Simulation summary

trigonal HfNbAlC (P-3m1, #164) (+3% [0001] uniaxial strain) was studied in PET-MAD-S 1.6 (machine-learned potential), where its energy relative to the unstrained cell equals 7.334 meV/atom and its uniaxial stress, positive in tension equals 4.896 GPa.
A 2D sheet of indium monoselenide (strained +0.5% along both in-plane axes) was studied in CHGNet 0.3.0 (machine-learned potential), where its energy relative to the unstrained cell equals 0.173 meV/atom and its mean in-plane stress, positive in tension equals 0.148 N/m.